Computed values

## OH-terminated α-cristobalite SiO2(101) with 4.9 OH nm⁻² as single silanols, reaction O-Al(OMe)2* + H2O → O-Al(OH)(OMe)* + MeOH (co-reactant's ligand exchange; following O-H* + Al(OMe)3 → O-Al(OMe)2* + MeOH; the grafted Al is bonded to one O and one OH of the surface), 1.63 nm² cell
transition-state theory on RPBE//r²SCAN+rVV10 results
remark: r2SCAN+rVV10 missed its lab check on barriers; the products lie above the transition state
decadic logarithm of the rate of passage over the barrier (s⁻¹ per empty site) starting from gas at 1 Torr and 400 °C: 3.8
log10(kf/s⁻¹) at 100 °C starting from the adsorbed pre-reaction complex: 9.9
log10(kf/s⁻¹) at 200 °C starting from the adsorbed pre-reaction complex: 10.3
log10(kf/s⁻¹) at 300 °C starting from the adsorbed pre-reaction complex: 10.5
log10(kf/s⁻¹) at 400 °C starting from the adsorbed pre-reaction complex: 10.7

## Si(110) slab whose topmost Si atoms each carry one H, reaction Si-H* + AlMe3 → Si-AlMe2* + CH4 (ligand exchange on a hydrogen-ended surface), 1.25 nm² cell
transition-state theory on rev-vdW-DF2//r²SCAN+rVV10 results
remark: not checked against measurements
decadic logarithm of the rate of passage over the barrier (s⁻¹ per empty site) starting from gas at 1 Torr and 100 °C: -8.5
decadic logarithm of the rate of passage over the barrier (s⁻¹ per empty site) starting from gas at 1 Torr and 200 °C: -6.7
decadic logarithm of the rate of passage over the barrier (s⁻¹ per empty site) starting from gas at 1 Torr and 300 °C: -5.5
decadic logarithm of the rate of passage over the barrier (s⁻¹ per empty site) starting from gas at 1 Torr and 400 °C: -4.6
log10(kf/s⁻¹) at 100 °C starting from the adsorbed pre-reaction complex: -1.3
log10(kf/s⁻¹) at 200 °C starting from the adsorbed pre-reaction complex: 1.7